First-principles data

ZrAgZnIn intermetallic (space group P4mm) by PBEsol -> lowest optical phonon at the zone centre (negative if imaginary) 85.89 cm⁻¹
ZrTaAg (space group P4/nmm) by PBEsol -> density of states within about 0.2 eV of the Fermi level 0.877 states/eV per atom, shear modulus (Hill average) 52.70 GPa, Young's modulus (Hill average) 140.9 GPa, elastic constant C11 195.1 GPa, elastic constant C12 115.1 GPa, elastic constant C13 122.5 GPa